Simulation summary

HfAs (R3m, no. 160), Hf-site Zr (Zr_Hf) (site 2 of 2), 1-in-14 replacement; DFT-r2SCAN; energy of substitution: -0.45 eV
Zr2MnIr2CuAl2 (P-4m2, no. 115), Ir-site Ag (Ag_Ir) (site 1 of 2), 1-in-8 replacement; SG4 (remark: doubtful: it includes the strain energy of another functional's geometry); energy of substitution: 2.34 eV
Mg3N2 (Ia-3), Se substituting for N (site 1 of 2), 1 in 16; PET-MAD-S 1.6 (machine-learned potential); energy of substitution: 0.49 eV
Ni2AuIn (P4/mmm, no. 123), Au-site Cu (Cu_Au), 1-in-8 replacement; r2SCAN+rVV10; energy of substitution: 0.28 eV
β-Sr2SiO4, Sr-site Ru (Ru_Sr) (17-fold site), 1-in-8 replacement; DFT-HSE06; energy of substitution: 7.19 eV
In3Ga3N2As4 (Cm, no. 8), N-site P (P_N), 1-in-6 replacement; DFT-r2SCAN; energy of substitution: -0.72 eV
IrPd3Ge2Si2 (Pm), Bi substituting for Ge (site 1 of 2), 1 in 8; r2SCAN+SOC (remark: doubtful: it includes the strain energy of another functional's geometry); energy of substitution: 1.73 eV
Ti3MoRu2 (P4/mmm, no. 123), Ru-site Fe (Fe_Ru), 1-in-8 replacement; DFT-r2SCAN; energy of substitution: 1.45 eV
La2AuIn8 (P4/mmm), Pt substituting for Au, 1 in 4; r2SCAN+SOC; energy of substitution: -1.02 eV
LaBS3 (C2/m, no. 12), B-site Al (Al_B), 1-in-8 replacement; DFT (LDA) (remark: doubtful: it includes the strain energy of another functional's geometry); energy of substitution: -1.03 eV
Sc2S3, Bi substituting for S (3-fold site) in a sheet, 1 in 21; DFT-HSE06 (remark: doubtful: it includes the strain energy of another functional's geometry); energy of substitution: 3.90 eV
YNbSi (P4/nmm, no. 129), Nb-site Ta (Ta_Nb), 1-in-8 replacement; DFT-PBEsol; energy of substitution: 0.10 eV
C54 TiSi2, Si-site Ru (Ru_Si), 1-in-24 replacement; DFT-HSE06; energy of substitution: 1.17 eV
MnAl (Pm-3m, no. 221), Al-site Be (Be_Al), 1-in-16 replacement; vdW-DF-cx (remark: doubtful: it includes the strain energy of another functional's geometry); energy of substitution: 0.53 eV
Li2Ag2TiS4 (I-42m, no. 121), Ti-site Sb (Sb_Ti), 1-in-4 replacement; DFT-r2SCAN; energy of substitution: 5.88 eV
LaCN2F (Cmcm, no. 63), La-site Lu (Lu_La), 1-in-6 replacement; MACE-MPA-0 (machine-learned potential); energy of substitution: 0.71 eV
MgSiO3 post-perovskite, Mg-site Be (Be_Mg), 1-in-6 replacement; DFT-HSE06 (remark: doubtful: it includes the strain energy of another functional's geometry); energy of substitution: 0.91 eV
V3S5 (P-1, no. 2), vanadium-site W (W_V) (site 2 of 4), 1-in-12 replacement; BEEF-vdW (remark: doubtful: it includes the strain energy of another functional's geometry); energy of substitution: 0.98 eV
beta-TaNO (P2_1/c, no. 14), Ta-site Cu (Cu_Ta), 1-in-8 replacement; N12; energy of substitution: 9.74 eV
Rb2CaThSe4 (P2/m, no. 10), Th-site Gd (Gd_Th), 1-in-4 replacement; DFT-PBEsol; energy of substitution: 1.30 eV
LaPdGa2Si (C2, no. 5), Si-site In (In_Si), 1-in-5 replacement; r2SCAN+rVV10; energy of substitution: 0.37 eV
Ca4Bi2O (I4/mmm), S substituting for O, 1 in 5; DFT-HSE06 (remark: doubtful: it includes the strain energy of another functional's geometry); energy of substitution: 1.98 eV
D022 VAl3 (I4/mmm), Zn substituting for Al (site 2 of 2), 1 in 27; DFT (LDA) (remark: doubtful: it includes the strain energy of another functional's geometry); energy of substitution: 0.31 eV
TiSn2PtSe8 (P3m1, no. 156), Sn-site In (In_Sn) (site 1 of 2), 1-in-6 replacement; r2SCAN+rVV10; energy of substitution: 0.18 eV